Calculated properties

compound, system, method, remark, result
gas-phase reaction SnCl2 → SnCl + Cl, -, ωB97M-V//PBE0-D3(BJ), spin-orbit coupling is treated only roughly, bond dissociation enthalpy at 298 K 379.1 kJ/mol; Gibbs free energy of reaction at 298 K and 1 bar 345 kJ/mol; Gibbs free energy of reaction at 500 K and 1 bar 322 kJ/mol; Gibbs free energy of reaction at 700 K and 1 bar 298 kJ/mol
Ti_Se point defect in suspended monolayer 1T-PtSe₂, -, HSE06, "the same atoms are lower as another defect; such sites, shapes and spins missed their lab check", "total magnetic moment (spin only) in charge state +1 1 μB; nearest-neighbour Ti–Pt distance in charge state +1 2.38 Å; Bader partial charge on the Ti atom, cell charge +1 1.60 e; total magnetic moment (spin only) in charge state 0 0.0 μB; nearest-neighbour Ti–Pt distance in charge state 0 2.40 Å; Bader partial charge on the Ti atom, cell charge 0 1.57 e"
unimolecular decomposition GaCl(AsH₃)⁻ → AsH₃ + GaCl⁻ in vacuum, -, ωB97M-V//ωB97X-D3(BJ), not checked against measurements, 0 K dissociation energy 0.16 eV
m-HfO₂, "S_O center, charge +1, spin 1/2, on the O site with 3 Hf at a mean 2.08 Å, about C1 symmetry, nucleus: O with 3 Hf at 2.06 to 2.23 Å and 1 S at 2.35 Å, 2.35 Å from the atom with the most spin", r²SCAN on HSE06 geometries, this charge is never the stable one; in a test radical the isotropic part was over 25% off the all-electron value, isotropic hyperfine interaction with the oxygen-17 nucleus -62.3 MHz; anisotropic ¹⁷O hyperfine coupling constant b (A∥ = a + 2b) -43.9 MHz
gaseous TaCl(NMe2), name: chloro(dimethylamido)tantalum, CCSD(T)//ωB97X-D3(BJ), not checked against measurements; a ground state's spin is unsure, ionisation energy (vertical) 6.82 eV; adiabatic ionisation potential (AIP) 6.69 eV; vertical electron affinity (VEA) 0.62 eV; adiabatic EA 0.77 eV; anion VDE 1.17 eV
the gas-phase ligand exchange Ni(CH2CHCH2)2 + Al(CH3)3 → Ni(CH2CHCH2)(CH3) + Al(CH2CHCH2)(CH3)2, -, collision-limit rate theory on CCSD(T)//ωB97X-D3(BJ), "not checked against measurements; no saddle was found, and the real rate may be far lower; a large T1 diagnostic; one step's saddle wasn't found in DFT", decadic logarithm of an upper limit on the reaction rate constant in cm³ per molecule per second at 100 °C in the high-pressure limit -29.3; decadic logarithm of an upper limit on the reaction rate constant in cm³ per molecule per second at 200 °C in the high-pressure limit -24.6; decadic logarithm of an upper limit on the reaction rate constant in cm³ per molecule per second at 300 °C in the high-pressure limit -21.6; decadic logarithm of an upper limit on the reaction rate constant in cm³ per molecule per second at 400 °C in the high-pressure limit -19.4
Ru(0001) slab with an ordered (2×2) overlayer of O adatoms in threefold hcp positions (¼ monolayer), "N atom (bonded to 2 C, and to Ru of the surface) of intact adsorbed imidazole, coverage 0.99 × 10¹⁴ cm⁻²", r²SCAN ΔSCF on r²SCAN+rVV10 geometries, "its lab check passed, but had no case like this", "N 1s BE (vs. EF, one-point calibration to experiment) 399.48 eV"
"TS(Ru(C₆H₆) + CH₃OH → RuH(C₆H₆)(CH₃O), gas-phase oxidative addition)", singlet pathway, ωB97X-D3(BJ), -, O-H distance (breaking bond) 1.20 Å; Mayer bond index of the breaking O···H bond 0.49; forming Ru–O bond length 2.16 Å; Mayer bond order between the bond-forming Ru and O atoms 0.35; forming Ru–H bond length 1.73 Å; Mayer bond order between the bond-forming Ru and H atoms 0.49